Computed values

According to PBE, TiIrO4(100) surface (space group I-4m2) (7.7 Å slab) has a surface energy of 0.6 J m-2.

At the r²SCAN level, the (001) surface of TiNbN2 (space group I41/amd) (10.7 Å film) shows a surface energy of 1.4 J m-2.

At the vdW-DF2 level, the (11-20) surface of InGaN2 (space group P3m1) (8.4 Å film) (remark: doubtful: it includes the strain energy of another functional's geometry) shows a surface energy of 1.2 J m-2.

According to SevenNet-0+D3(BJ) (machine-learned potential), rock salt CsF(110) surface (10.5 Å slab) has a surface energy of 0.4 J m-2.

According to LDA, MnHgSeTe(11-20) surface (space group P3m1) (8.8 Å slab) (remark: not the ground state; doubtful: it includes the strain energy of another functional's geometry) has a surface energy of 0.3 J m-2.

At the revPBE level, Au3Cd2(001) surface (space group C2/m) (9.5 Å slab) (remark: doubtful: it includes the strain energy of another functional's geometry) shows a surface energy of 0.7 J m-2.

At the PBE level, Ga(001) surface (space group Cmce) (7.0 Å slab) shows a surface energy of 0.4 J m-2. When Ga (Cmce) is measured, the mean surface energy is 0.77 J/m² (293 K).

According to PW91, PtPdGeSi(100) surface (space group Pmn21) (5.3 Å slab) (remark: doubtful: it includes the strain energy of another functional's geometry) has a surface energy of 1.2 J m-2.

According to LDA, In5P2As3(11-20) surface (space group R3m) (4.2 Å slab) (remark: doubtful: it includes the strain energy of another functional's geometry) has a surface energy of 0.6 J m-2.

According to PBE, the (11-20) surface of Si2CGe (space group P3m1) (6.8 Å film) (remark: doubtful: it includes the strain energy of another functional's geometry) has a surface energy of 0.2 J m-2.

According to PBEsol, HfZrO4(110) surface (space group I41/a) (5.4 Å slab) has a surface energy of 1.8 J m-2.

At the MACE-MPA-0 (machine-learned potential) level, the (100) surface of alpha-cristobalite-like CO2 (space group P41212) (6.1 Å film) shows a surface energy of -0.6 J m-2.

At the rev-vdW-DF2 level, HfTiO4(100) surface (space group C2/m) (10.0 Å slab) (remark: doubtful: it includes the strain energy of another functional's geometry) shows a surface energy of 1.3 J m-2.

According to PET-OMAD-S (machine-learned potential), the (11-20) surface of MgZnSe2 (space group P3m1) (4.1 Å film) has a surface energy of 0.3 J m-2.

At the r²SCAN level, Cd2SSe(110) surface (space group P4/mmm) (8.3 Å slab) shows a surface energy of 0.4 J m-2.

At the PBE level, CrAlB3(010) surface (space group Cm) (8.8 Å slab) (remark: doubtful: it includes the strain energy of another functional's geometry) shows a surface energy of 2.4 J m-2.

At the PBE level, the (11-20) surface of Ti3NbAl2C2 (space group P3m1) (6.1 Å film) shows a surface energy of 2.4 J m-2.

At the RPBE level, Mg4ZnO5(001) surface (space group Immm) (14.9 Å slab) (remark: doubtful: it includes the strain energy of another functional's geometry) shows a surface energy of 2.2 J m-2.

At the PBE level, Ta2O5(110) surface (space group Cmmm) (11.1 Å slab) shows a surface energy of 0.6 J m-2.

At the PET-OMAD-S (machine-learned potential) level, TiB(001) surface (space group Pnma) (6.8 Å slab) shows a surface energy of 3.1 J m-2.

According to PBE, AuTl2(101) surface (space group I4/mcm) (6.7 Å slab) (remark: doubtful: it includes the strain energy of another functional's geometry) has a surface energy of 0.4 J m-2.

At the r²SCAN level, pyrite-type PtSb2(001) surface (space group Pa-3) (6.5 Å slab) (remark: doubtful: it includes the strain energy of another functional's geometry) shows a surface energy of 0.8 J m-2.

According to PET-OMAD-S (machine-learned potential), rock salt ZrC(001) surface (7.1 Å slab) has a surface energy of 1.8 J m-2. In experiments on ZrC (Fm-3m), the mean surface energy is 0.9 J/m².

According to PET-OMAD-S (machine-learned potential), Pd2GeSi(100) surface (space group Pmn21) (7.0 Å slab) has a surface energy of 1.4 J m-2.

According to PBE, Zn3STe2(010) surface (space group Cm) (18.9 Å slab) has a surface energy of 0.2 J m-2.

At the MACE-MPA-0+D3(BJ) (machine-learned potential) level, the (001) surface of YTaO4 (space group P21/c) (3.8 Å film) shows a surface energy of 1.1 J m-2.

According to PBE, hcp Ni(10-10) surface (12.9 Å slab) has a surface energy of 2.0 J m-2. In the lab, Ni (Fm-3m) shows a mean surface energy of 1.9 J/m² (at high temperature, weighted wire creep).

At the EAM (force field) level, L21 ZrCu2Al(110) surface (4.4 Å slab) shows a surface energy of 1.6 J m-2.

According to PET-OMat-S (machine-learned potential), TaWN2(100) surface (space group Imm2) (8.7 Å slab) has a surface energy of 2.1 J m-2.

According to PBE, CdZnO2(11-20) surface (space group R3m) (5.1 Å slab) has a surface energy of 0.7 J m-2.

At the CHGNet 0.3.0 (machine-learned potential) level, the (001) surface of FeB-type TiSi (space group Pnma) (7.5 Å film) shows a surface energy of 1.5 J m-2.

According to PBEsol, ZrP2(010) surface (space group Pnma) (7.0 Å slab) has a surface energy of 1.7 J m-2.